First-principles data

## rhombohedral NaBiS2 in R-3m, rhombohedral, initial space group R-3m
r2SCAN+rVV10 results
volume: 23 Å³/atom

## tetragonal MgAg2Sn in P4/mmm, tetragonal
LAK results
calculated band gap: 0.0 eV